DFT-PBEsol gives the band of the O-H stretch of weakly hydrogen-bonded OH bonded to Si (one mode per cell) at the reacting site after the step O-H* + SiH2I2 → O-SiH2I* + HI on amorphous SiO$_{2}$ surface carrying 4.1 × 10¹⁴ OH/cm² (in-plane cell area of 1.5 nm²) (remark: one small patch, and a learned potential made the glass; the product may have lower forms) an average length of the stretching bonds of 0.986 Å.
DFT-PBEsol predicts that the band of the Si-H stretch of SiH2 bonded to two Si (4 modes per cell) at the reacting site before the step H* + H* → H2(g) (with both atoms from the first of two neighbouring top atoms that aren't dimerised (SiH-H and SiH-H); each site atom also has an outer H) on H-capped (001) face of silicon with 2×1 periodicity (in-plane cell area of 2.4 nm²) has an average length of the stretching bonds of 1.505 Å.